Zr(10-10)/LiCl(100) junction by r²SCAN+rVV10 (remark: this method failed a lab check: work of separation) => work of separation W_sep 0.57 J/m^2